Calculated properties

1. H-terminated Ge(110) except at the reaction site, reaction SiH2Cl2(g) → SiHCl2* + H* (dissociative adsorption) at two bonded surface atoms (bare Ge and bare Ge), slab model with a 1.36 nm² lateral cell: rev-vdW-DF2//r2SCAN+rVV10 (remark: not checked against measurements) adsorption energy before reaction (negative if bound) -0.34 eV, reaction energy (from the separated reactants to the product) -1.32 eV
2. α-cristobalite SiO2(101) slab terminated by 4.9 single Si–OH groups per nm² of surface, etch step (*O)3SiF + SF4(g) → (*O)2SiF2 + *OSF3 (SF4 breaking the Si-O back bond), simulation box with 1.63 nm² in-plane area: HSE06-D3(BJ)//r2SCAN+rVV10 (remark: not checked against measurements) adsorption energy before reaction (negative if bound) -0.52 eV, reaction energy (from the separated reactants to the product) 0.62 eV
3. bare TiN(100) surface, reaction ZrCl4 → ZrCl3* + Cl* (dissociative adsorption), slab model with a 1.16 nm² lateral cell: r2SCAN+rVV10 (remark: not checked against measurements) adsorption energy before reaction (negative if bound) -3.87 eV, reaction energy (from the separated reactants to the product) -2.44 eV
4. bare β-Si3N4(0001), reaction MeOH → OMe* + H* (dissociative adsorption), simulation box cross-sectional area: 1.50 nm2: HSE06-D3(BJ)//r2SCAN+rVV10 (remark: not checked against measurements) adsorption energy before reaction (negative if bound) -1.70 eV, reaction energy (from the separated reactants to the product) -3.44 eV, reaction energy (from the separated reactants to the product, at the best site found) -3.98 eV